Simulation summary

[PBE0@PBE] WMoO6 (P4mm, tetragonal), ε_biax = -1.2% in the (001) plane: computed Eg^dir = 2.405 eV